[DFT-PBEsol] monoclinic Rh4Al3GaGe2 (space group Cm): average volume per atom = 15.3 Å^3/atom
[optB88-vdW] Rh2NiGa3 (space group P4/mmm), neutral Rh vacancy, 24-atom cell: density of states N(E) averaged over approximately EF ± 0.4 eV = 0.464 states/eV per atom
[BEEF-vdW] monazite-type LaAsO4 (space group P21/c), P substituting for As, 1 in 4 (remark: doubtful: it includes the strain energy of another functional's geometry): energy of substitution = -4.03 eV
[DFT-PBEsol] PtNi4Cu4 (space group I4/mmm), (100) surface, 11.4 Å film (remark: doubtful: a missing or small moment may come from starting with too little spin, or none): work function Φ = 4.59 eV
[DFT-PBEsol] orthorhombic Ti2IrRh (space group Cmcm), (001) surface, 8.5 Å slab: work function Φ = 4.50 eV
[DFT-HSE06] Ca3Cu2 (space group P4/mbm), Pt substituting for Cu, 1 in 12: energy of substitution = -2.15 eV
[DFT-PBEsol] monoclinic VFe2S4 (space group Pm) (remark: doubtful: the cell and its end members may not have kept one structure): enthalpy of mixing ΔH_mix from the P63/m end members V3S4 and Fe3S4 = -35.10 meV/atom
[DFT-r2SCAN] Mg5HfAg4 (space group P4/mmm): computed band gap Eg = 0.00 eV
[DFT-PBEsol] monoclinic BaAgCrTe3 (space group P2_1/m) (remark: without LO-TO splitting): highest Γ-point phonon frequency = 219 cm^-1
[DFT-PBEsol] InGeTe3 (space group P21/m), (010) surface, 8.5 Å film: surface energy γ = 0.31 J m⁻²
[DFT-PBEsol] L11 PtCu, Ti_Cu, 1/16 substitution: density of states N(E) averaged over approximately EF ± 0.4 eV = 0.508 states/eV per atom
[DFT (LDA)] tetragonal TiWRu3CoNi2 (space group P-4m2): computed band gap Eg = 0.00 eV
[DFT (LDA)] trigonal AuInSb (space group P3m1), (11-20) surface, 10.1 Å slab (remark: doubtful: it includes the strain energy of another functional's geometry): surface energy γ = 0.87 J m⁻²
[DFT-HSE06] hexagonal LaRhSn (space group P-62m), (10-10) surface, 6.4 Å slab: work function Φ = 2.46 eV
[DFT-HSE06] MgIn2 (space group C2/c), (001) surface, 6.9 Å film (remark: doubtful): work function Φ = 3.98 eV
[DFT-PBEsol] Zr6AuGa (space group Pm-3), neutral Ga vacancy, 32-atom cell: density of states N(E) averaged over approximately EF ± 0.4 eV = 1.007 states/eV per atom
[DFT-HSE06] cubic AuSb (space group Fm-3m), Ar_i×, Sb-rich limit, 32-atom supercell (remark: doubtful: it includes the strain energy of another functional's geometry): defect formation energy = 2.79 eV
[M11] Cs2LiAgBr4 (space group P4mm): median optical excitation energy = 15.20 eV
[SevenNet-l3i5 (machine-learned potential)] rhombohedral CoCuAl3 (space group R3m), V_Co×, pure-element reservoirs, 35-atom supercell: defect formation energy = 1.01 eV
[DFT-HSE06] orthorhombic La5Ge2Sb (space group Fmmm), Pb_Ge (site 2 of 2), 1/8 substitution: density of states N(E) averaged over approximately EF ± 0.4 eV = 0.942 states/eV per atom
[DFT-HSE06] In2GeSTe2 (space group P3m1), (11-20) surface, 4.1 Å film (remark: doubtful: it includes the strain energy of another functional's geometry): surface energy γ = 0.00 J m⁻²
[DFT-HSE06] Cd3Zn2SeTe4 (space group I-4m2), (100) surface, 6.6 Å film: valence band maximum below the vacuum level = 5.66 eV
[DFT-HSE06] monoclinic Cs4HClBr2 (space group P2/m), Br_Cl×, pure-element reservoirs, 32-atom supercell: defect formation energy = 0.31 eV
[MVS] orthorhombic TiV3 (space group Cmcm), (001) surface, 4.2 Å slab: density of states N(E) averaged over approximately EF ± 0.2 eV = 0.956 states/eV per atom